{"formula": "SrPd₂Ge₂", "sg": "I4/mmm", "case": "germanium-site silicon (Si_Ge), 1-in-10 replacement", "xc": "PET-MAD-S 1.6 (machine-learned potential)", "ΔE_sub [eV]": -0.14}
{"formula": "GeSi2N4", "sg": "Cc", "case": "Sb substituting for Ge, 1 in 4", "xc": "DFT-PBEsol", "remark": "doubtful: it includes the strain energy of another functional's geometry", "ΔE_sub [eV]": 3.72}